DFT results

Measurements on Cs2Se (phase not stated) find a density of 4.39 g/cm³ (pycnometric). With rev-vdW-DF2, we obtain for Cs2Se [I4/mmm] a density of 3.88 g/cc and a signed distance to the hull of all other phases (positive above) of 95 meV/atom.
In the lab, FeLiO2 (cubic, Fm-3m) shows a density of 4.368 g/cm³ (single crystal). With r2SCAN+U, we obtain for FeLiO2 [Pnnm] a density of 4.52 g/cc.